Calculated properties

crystal & space group & method & minimum nearest-neighbour distance [angstrom] \\
\hline
In2Ga2AlAs5 & Cm & LDA & 2.428 \\
Na3HF2 & C2/m, #12 & GGA-PBE & 2.345 \\
ZrS2 & P21/c & GGA-PBEsol & 2.476 \\
CdP4 & P21/c & GGA-PBEsol & 2.186 \\